crystal, space group, case, functional, remark, result
bulk ScF3, Pm-3m, etch reaction ScF3(s) + C2H6(g) → ScF2(C2H5)(g) + HF(g), RPBE//r²SCAN+rVV10, only r2SCAN+rVV10 has a lab check's verdict, overall reaction energy per atom removed 5.06 eV
the reaction MoO2I2* + H* → MoO2I* + HI* on Mo(321), -, -, r²SCAN+rVV10//rev-vdW-DF2, "the same calculation in rev-vdW-DF2 missed its lab check; only an estimate, as no saddle converged; the top lies below the separated reactants or products", activation barrier from the separately adsorbed reactants 2.28 eV
reaction chd* → cyclo[CH2CHCHCHCHCH]* + H* on Al-terminated RuAl(100), -, "chd: 1,3-cyclohexadiene", harmonic transition-state theory on RPBE//rev-vdW-DF2, the program warned about an electronic state, "log10 of the forward rate constant in s⁻¹ (200 °C) 2.9; log10 of the forward rate constant in s⁻¹ (300 °C) 4.8; log10 of the forward rate constant in s⁻¹ (400 °C) 6.1; log10 of the backward rate constant in s⁻¹ (300 °C, per site at unit coverages) 4.9; log10 of the reaction probability per collision from the gas (300 °C) -7.4"
gas-phase ligand exchange Ir(acac)(CO)2 + Al(CH3)3 → Ir(CH3)(CO)2 + Al(acac)(CH3)2, -, acac: acetylacetonate, ωB97X-D3(BJ), -, "activation entropy at 298 K and 1 bar (from separated reactants, singlet path) -191.1 J/(mol K); zero-point contribution to the activation enthalpy (from separated reactants, singlet path) 4.7 kJ/mol"
adsorbed Al(C₂H₅)Cl₂ on Al/Sc-terminated Al₃Sc(111), -, -, RPBE//rev-vdW-DF2, the same calculation in rev-vdW-DF2 missed its lab check on binding energies, harmonic free energy of adsorption at 10 Pa (200 °C) 0.59 eV; harmonic free energy of adsorption at 10 Pa (300 °C) 0.86 eV; harmonic free energy of adsorption at 10 Pa (400 °C) 1.12 eV
non-crystalline In–Ga–Zn oxide with [In]:[Ga]:[Zn] = 1:3:6, -, "Zn atom (bonded to 4 O; 3.99 Å from the defect) at an O vacancy holding one H (charge +1; as H on metal; the missing O was bonded to 1 Ga and 3 Zn; nearest metals Zn at 1.7 Å, Zn at 1.9 Å, Zn at 2.2 Å, Ga at 2.9 Å and Zn at 2.9 Å)", HSE06 on r²SCAN geometries, such values missed their lab check; a learned potential made the glass, quadrupole coupling C_Q of ⁶⁷Zn -18.8 MHz
ordered PbZr₀.₅Ti₀.₅O₃, R3m, substitutional Ge impurity at the Zr site (Ge(Zr)), r2SCAN, this charge state isn't settled, "distance from the Ge atom to its nearest neighbour, O (charge +2) 1.78 Å; displacement of the Ge atom from the lattice site (charge +2) 0.42 Å; distance from the Ge atom to its nearest neighbour, O (charge +1) 1.84 Å; displacement of the Ge atom from the lattice site (charge +1) 0.18 Å; distance from the Ge atom to its nearest neighbour, O (charge 0) 1.86 Å; displacement of the Ge atom from the lattice site (charge 0) 0.17 Å"
gas-phase reaction SnCl4(PH3) → SnCl4 + PH3, -, -, ωB97M(2)//PBE0-D3(BJ), not checked against measurements, bond dissociation enthalpy at 298 K 6.6 kJ/mol
GaN, P6₃mc, "interstitial Cu at the threading mixed (a+c) dislocation, Burgers vector b = 1/3⟨11-23⟩, ξ ∥ [0001], glide plane (11̄00), most stable core structure found, defect spacing of 10.4 Å along the dislocation line", HSE06 on r²SCAN geometries, "the same calculation in r2SCAN missed its lab check in Si; the core shifts or is rebuilt, so it depends on the defects' spacing; may not be converged with the cell's size", "binding energy to the dislocation (positive if they attract, charge +1) 3.44 eV"
"single Ni adatom on a free monolayer of MoS2, with one top S in 16 missing", -, no reaction with the surface, HSE06+D3(BJ)//r²SCAN+rVV10, the same calculation in r2SCAN+rVV10 missed its lab check, binding energy against the free atom (positive if bound) 3.75 eV
silicon interstitial in the subsurface region of θ-CuAl₂(001) (Al-terminated), -, "most stable subsurface site at depths of 2.15 to 4.3 Å, 1.4 Si per nm²", BEEF-vdW on rescaled rev-vdW-DF2 geometries, "the same calculation in rev-vdW-DF2 missed its lab check on pure metals; a whole plane shifted sideways, so it may depend on the slab's size; metastable, as a structure with a displaced host atom lies lower", "absorption energy (Si taken from solid Si, negative if exothermic) 1.77 eV; energy relative to Si on the surface 1.73 eV"
low-density amorphous InGaZnO₄ (4.75 g/cm³), -, "O atom (of a hydroxyl; neighbours Zn at 1.96 Å (which has 4 O), Zn at 2.02 Å (4 O), In at 2.52 Å (5 O); H at 0.963 Å; 0.96 Å from the defect) at interstitial H (charge +1; as a hydroxyl; nearest metals Zn at 2.6 Å, Zn at 2.6 Å and In at 3.1 Å)", LAK ΔSCF on r²SCAN geometries, "a learned potential made the glass; without the cell's charged background, about 0.2 eV higher per unit of positive charge", core-level O 1s binding-energy shift (relative to its element's mean in the defect-free film) 2.25 eV
"2×1-reconstructed Si₀.₅Ge₀.₅(100) surface, one H per dimer atom", -, "etch step (*Si)GeF3 + HF(g) + H2O(g) → *SiH + GeF4(g) + H2O(g) (HF breaking the last Ge-Si back bond, with H2O as the proton's relay; once the site has reacted with 2 HF), four-coordinate germanium site, initial bond distances 1.72, 1.74 and 1.74 Å to fluorine and 2.39 Å to silicon, 1.22 nm² cell", r²SCAN+rVV10, one random arrangement of the alloy, zero-point correction to the activation barrier (from the adsorbed state) -0.12 eV; zero-point correction to the transition-state energy (relative to the separated reactants) 0.06 eV; zero-point correction to the co-adsorption energy of both molecules before reaction 0.18 eV; zero-point correction to the reaction energy (from the separated reactants to the separated products) 0.01 eV
CH₂NHC* → CHNHC* + H* on Ir(111), -, -, r²SCAN+rVV10//rev-vdW-DF2, not checked against measurements, reaction energy (each species adsorbed separately) 0.14 eV
Rh, Fm3̄m, "stretched equally in all directions within (111), thickness unconstrained", r2SCAN, "run without spin, though a magnetic state lies lower at the highest stress; past the first instability in r2SCAN", distance between the Rh-Rh neighbours that the load stretches most (at 10% biaxial strain) 2.956 Å; distance between the Rh-Rh neighbours that the load stretches most (at 12% biaxial strain) 3.010 Å; distance between the Rh-Rh neighbours that the load stretches most (at 14% biaxial strain) 3.063 Å; distance between the Rh-Rh neighbours that the load stretches most (at 16% biaxial strain) 3.117 Å
amorphous Al₂O₃ with 7.2 OH/nm², -, "reaction O-H* + HfCpCl3 → O-Hf(C5H5)Cl2* + HCl (HfCpCl3 = trichloro(cyclopentadienyl)hafnium), in-plane cell area 1.11 nm², pressure of the gas 10 Pa", transition-state theory on r²SCAN+rVV10, not checked against measurements; one patch of a glass that a learned potential made; other bonds change too; the slab has a lower form; with estimated vibrations, Arrhenius activation energy of desorption of the gaseous product (250 °C) 0.52 eV; log10 of the prefactor of desorption of the gaseous product in s⁻¹ (250 °C) 15.3; log10 of the rate constant of desorption of the gaseous product in s⁻¹ (250 °C) 10.3